[r²SCAN+rVV10] an O vacancy near the interface of amorphous HfO2 on monolayer MoS2, 1.1 Å into the amorphous HfO2 from interface 1 (remark: one site in one model; shallow levels aren't counted; the defect moves or rebonds away from this site; a lower structure may be missing): stable charge across the gap of monolayer MoS2 = 2 e
[HISS] an O dangling bond (backed by one Al) with F in place of the O near the interface of amorphous Al2O3 on monolayer MoS2, 0.3 Å into the amorphous Al2O3 from interface 2 (remark: one site in one model; shallow levels aren't counted): stable charge across the gap of monolayer MoS2 = 0.00 e